Computed values

r2SCAN+rVV10//rev-vdW-DF2 gives CH3C(C)CH2* on Al/Ru-terminated RuAl(110) (remark: the same calculation in rev-vdW-DF2 missed its lab check; the slab's lower magnetic state isn't used) a formation energy ΔEf with respect to gaseous CH4 and H2 of 3.35 eV.

r2SCAN + T-matrix and Boltzmann transport predicts that a substitutional silicon impurity at the aluminum site in B3 aluminum antimonide (q = -1, Si relaxed into a vacancy–Si_i-like complex, phonon–electron scattering omitted, n_def = 1 × 10^20 cm^-3) (remark: this method missed its lab check on dopants that give free carriers; the defect's scattering is probably a little low) has a mean defect-induced phonon scattering rate at 0.5 THz of 0.37 ns⁻¹, a mean defect-induced phonon scattering rate at 1 THz of 38 ns⁻¹, a mean defect-induced phonon scattering rate at 1.5 THz of 64 ns⁻¹, a mean defect-induced phonon scattering rate at 2 THz of 86 ns⁻¹ and a mean defect-induced phonon scattering rate at 3 THz of 83 ns⁻¹.

DFT-PBEsol gives the band of the O-H stretch of weakly hydrogen-bonded OH bonded to Si (2 modes per cell) at the reacting site after the step O-H* + SiMe3(NMe2) → O-SiMe3* + HNMe2 on Si0.5Ge0.5(100), dimers OH-terminated on Si and H-terminated on Ge, alternating sides along the row (1.2 nm² supercell) (remark: one random arrangement of the alloy; the product may have lower forms) an intensity-weighted mean harmonic frequency of 3604 cm⁻¹.

DFT (LDA) gives orthorhombic antipolar Hf0.5Zr0.5O2 (space group No. 61, Pbca) containing gallium on 9.38% and vanadium on 9.38% of its cation sites (zero external stress, random alloy modelled by one Hf13Zr13Ga3V3O64 SQS) (remark: not checked against measurements) an energy difference from the polar Pca2_1 phase, E − E(Pca2_1) of 23.7 meV per formula unit.

harmonic transition-state theory on rev-vdW-DF2 gives the conversion of adsorbed HCOOH to adsorbed HCOO plus adsorbed hydrogen on Ru(0001) covered beforehand by 1.3 COD per nm² (1.59 nm² cell, cod: 1,5-cyclooctadiene) (remark: this method missed its lab check on clean surfaces' barriers) a log10 of the rate constant of the forward reaction in s⁻¹ at 200 °C of 13.0, a log10 of the rate constant of the forward reaction in s⁻¹ at 300 °C of 13.0, a log10 of the rate constant of the forward reaction in s⁻¹ at 400 °C of 13.0 and a log10(k_rev/s⁻¹) at 300 °C, per site at unit coverages of 2.4.

DFT (r2SCAN) gives a substitutional bismuth impurity at the arsenic site in InAl3As4 (indium aluminum arsenide) [#215] (ordered phase of the alloy) a r_min(Bi–Al), charge state q = +1 of 2.70 Å and a distance of the Bi atom from the lattice site, charge +1 of 0.07 Å.

ωB97M-V/SMD//B3LYP-D4 gives the fourth intermediate in the aqueous cleavage of the Si-N bond of Si(NH2)2(OH)-NHSiH3 (a cluster model of silicon nitride) by OH⁻ (4 further explicit waters, etchant at 1 mol/L, associative path; at this point: adduct) a Wiberg bond index of the Si–N bond to the leaving group of 0.39, an IAO charge on the central Si atom of 1.75 e and an IAO atomic charge on the departing N atom of -0.96 e.

optB88-vdW//rev-vdW-DF2 predicts that HCOOH on CH2CHCH2-precovered Rh(111) (3.0 CH2CHCH2/nm²) (1.01 nm² surface supercell) (remark: the same calculation in rev-vdW-DF2 missed its lab check on clean surfaces) has a surface binding energy of the adsorbate, Eb (negative if bound) of -0.67 eV.